Calculated properties

Lu2HfSe4 (space group Cmmm) by r2SCAN+rVV10 => magnetic moment per atom 0.0 μB per atom
LiSrMoN3 (space group Pna21) by DFT (r2SCAN) => magnetic moment per atom 0.0 μB per atom
anticotunnite Cs2Se by HSE06+D3 => magnetic moment per atom 0.0 μB per atom
Rb2AuTl (space group I4/mmm) by DFT (r2SCAN) => magnetic moment per atom 0.0 μB per atom
Nb6HgPb (space group Pm-3) by DFT (r2SCAN) => magnetic moment per atom 0.0 μB per atom
ZrV2O7 (space group R-3m) by hybrid DFT (HSE06) => magnetic moment per atom 0.0 μB per atom
epsilon-GaSe by r2SCAN+rVV10 => magnetic moment per atom 0.0 μB per atom
SrIrB (space group P-6m2) by DFT (r2SCAN) => magnetic moment per atom 0.0 μB per atom
Ti5B4N3 (space group P-3m1) by DFT (r2SCAN) => magnetic moment per atom 0.0 μB per atom
Li2ThCd (space group Fm-3m) by DFT (r2SCAN) => magnetic moment per atom 0.0 μB per atom
AgNO3 (space group C2/c) by r2SCAN+rVV10 => magnetic moment per atom 0.0 μB per atom
KZr2Te3 (space group P-6m2) by DFT (r2SCAN) (remark: the magnetic order is undecided) => magnetic moment per atom 0.1 μB per atom
Hf3MoTc2Ge3 (space group Amm2) by DFT-PBEsol => magnetic moment per atom 0.0 μB per atom
SrSb3 (space group Pm-3m) by DFT-PBEsol => magnetic moment per atom 0.0 μB per atom
Li2CoF4 (space group C2/m) by r2SCAN+U (remark: the magnetic order is undecided) => magnetic moment per atom 0.4 μB per atom
AlBr3 (space group Imm2) by r2SCAN+rVV10 => magnetic moment per atom 0.0 μB per atom
CuGaSi2As4 (space group Pc) by DFT (r2SCAN) => magnetic moment per atom 0.0 μB per atom
CdSiAs2 (space group P-4m2) by r2SCAN+rVV10 => magnetic moment per atom 0.0 μB per atom
NaIn3 (space group Pm-3m) by DFT-PBE => magnetic moment per atom 0.0 μB per atom
GeI2 (space group P6_3/mmc) by r2SCAN+D4 => magnetic moment per atom 0.0 μB per atom
BaCuP (space group I41md) by r2SCAN+rVV10 => magnetic moment per atom 0.0 μB per atom
Rb2C6H (space group P-3m1) by r2SCAN+rVV10 => magnetic moment per atom 0.0 μB per atom
Ta2MoH2 (space group I4/mmm) by DFT (r2SCAN) => magnetic moment per atom 0.0 μB per atom
La2CdTl (space group Fm-3m) by DFT (r2SCAN) => magnetic moment per atom 0.2 μB per atom